| crystal | system | functional | remark | ΔE for N transfer (film → electrode) [eV] |
|---|---|---|---|---|
| wurtzite-type Al₀.₆₇Sc₀.₃₃N(0001) capacitor with Rh-terminated RhAl(001) electrodes at zero bias | 8 cation planes thick, ordered alloy with zigzag chains of the rarer cation, CsCl-type RhAl strained to fit the film, abrupt single-domain model, polarized from bottom to top, with one N moved from the film's outermost layer into the electrode at the top interface, one per 83 Å², neutral cell | PBEsol on r²SCAN+rVV10 geometries | not checked against measurements; the electrode is strained by up to 5.3% | 4.17 |